Calculated properties

Sn₆AuNi(110) in C2/m, no. 12, t_film = 9.9 Å | optPBE-vdW | work function: 4.37 eV
HfNiAs₂, slab model of the (100) surface, ≈10-Å-thick layer, indices in the ordered crystal's lattice basis | LDA | work function: 4.68 eV